PBEsol run on SrMgAlTaO6 [F-43m] (remark: doubtful: it includes the strain energy of another functional's geometry) finished: Sr2AlTaO6–Mg2AlTaO6 mixing energy (Fm-3m endmembers as reference) = 8.795 meV/atom